First-principles data

crystal; symmetry; system; method; remark; result
Sc4Cu2GaAl; #166; Pb_Al center, 1 in 4; rev-vdW-DF2; -; density of states within about 0.4 eV of the Fermi level 0.735 states/eV per atom
ZrTiMo2Ge2; #31; -; DFT (LDA); -; density of states within about 0.4 eV of the Fermi level 0.541 states/eV per atom
Ga3Fe5N; #107; -; OFR2; -; "density of states within about 0.4 eV of the Fermi level 0.892 states/eV per atom; spin polarisation near the Fermi level -28.01 %; largest spin moment on one atom 1.749 μB"
MgRh2Al; #123; Rh_Mg[0] center, 32-atom cell; v2-sregTM; -; density of states within about 0.4 eV of the Fermi level 0.428 states/eV per atom
ordered Hf0.75Zr0.25C; #221; -; TM; doubtful: the k-mesh, or the interpolation on it, may be too coarse; density of states within about 0.4 eV of the Fermi level 0.105 states/eV per atom
Zr5Ga4; #193; Ta_Zr center (14-fold site), 1 in 20; DFT-HSE06; -; density of states within about 0.4 eV of the Fermi level 0.676 states/eV per atom
CaTaAs2; #166; -; DFT-r2SCAN; -; density of states within about 0.4 eV of the Fermi level 0.434 states/eV per atom
Sc2Sn3Bi; #141; Zn_Sn center (next to 2 Bi, 6 Sc and 4 Sn), 1 in 12; DFT-PBEsol; doubtful: it relaxed to a cell whose proportions differ from the given one's by over 8%; density of states within about 0.4 eV of the Fermi level 0.495 states/eV per atom